DFT results

SrPt2Al2 in P4/nmm
functional: r²SCAN
Pt 5d PDOS per atom integrated over occupied states: 9.2
centre of gravity of the occupied Pt 5d states with respect to the Fermi energy: -3.77 eV
Al 3p PDOS per atom integrated over occupied states: 2.2
centre of gravity of the occupied Al 3p states with respect to the Fermi energy: -3.39 eV

BaNiCuP2 in #119
functional: r²SCAN
P 3p PDOS per atom integrated over occupied states: 4.3
centre of gravity of the occupied P 3p states with respect to the Fermi energy: -3.55 eV